Simulation summary

According to DFT (LDA), TiIrCuGa intermetallic [#216] has a ΔH_f of -0.53 eV/atom. According to HSE12, In4GaAs4Sb [R3m] has a theoretical VBM–CBM gap of 0.56 eV.